Simulation summary

cubic cesium silver bismuth chloride, Bi-site Ti, 1 in 4
functional: DFT-PBE
calculated largest eigenvalue gap in the neighborhood of the Fermi level: 1.616 eV
calculated energy separation between the highest filled and lowest empty states: 0.000 eV
measured: undoped Cs2AgBiCl6 (double perovskite, Fm-3m): band gap = 2.77 eV

tetragonal Ge₄Si₃Sn (P4̄m2), neutral Ge on the Sn site, 32-atom cell
functional: GFN1-xTB (tight binding)
calculated largest eigenvalue gap in the neighborhood of the Fermi level: 0.327 eV
calculated energy separation between the highest filled and lowest empty states: 0.327 eV

triclinic AlGaIn₂O₆ (P1), neutral O vacancy (next to 3 In), 30-atom cell
functional: DFT-PBE
calculated largest eigenvalue gap in the neighborhood of the Fermi level: 1.965 eV
calculated energy separation between the highest filled and lowest empty states: 1.965 eV

alpha-tungsten trioxide (P4/ncc)
functional: PBE0
calculated largest eigenvalue gap in the neighborhood of the Fermi level: 2.831 eV
calculated energy separation between the highest filled and lowest empty states: 2.831 eV
measured: WO3 (γ, monoclinic I): band gap = 2.6 eV (298 K)

KNbO3 (Amm2), neutral H interstitial, 30-atom cell
functional: DFT-PBEsol
remark: doubtful: it relaxed to a cell whose proportions differ from the given one's by over 8%
calculated largest eigenvalue gap in the neighborhood of the Fermi level: 1.671 eV
calculated energy separation between the highest filled and lowest empty states: 0.000 eV

trigonal Ge₂SbScTe₅ (P3m1), neutral Te vacancy (next to 3 Ge), 36-atom cell
functional: HSE03
calculated largest eigenvalue gap in the neighborhood of the Fermi level: 0.570 eV
calculated energy separation between the highest filled and lowest empty states: 0.570 eV

Li2TaNbO6 (R3), Zr substituting for Ta, 1 in 4
functional: DFT (LDA)
calculated largest eigenvalue gap in the neighborhood of the Fermi level: 3.460 eV
calculated energy separation between the highest filled and lowest empty states: 0.000 eV

trigonal HfS₃SeZr (P3m1)
functional: DFT (LDA)
calculated largest eigenvalue gap in the neighborhood of the Fermi level: 0.322 eV
calculated energy separation between the highest filled and lowest empty states: 0.322 eV